Calculated properties

CaHfSe3 (space group Amm2) was studied in DFT (PBEsol), where its ΔHf equals -1.33 eV per atom.